Calculated properties

Cu$_2$Ga$_2$Te$_3$Se(11$\bar{1}$) surface (space group C2, #5) was studied in band alignment (HSE06, as a correction to r2SCAN+rVV10), where its HSE06 minimum band offset relative to rutile TiO$_2$ equals -3.07 eV, its HSE06 valence band offset E$_v$(rutile TiO$_2$) − E$_v$(material) equals -3.07 eV and its CBO with respect to rutile TiO$_2$ (HSE06, lowest-energy surface) equals 1.03 eV.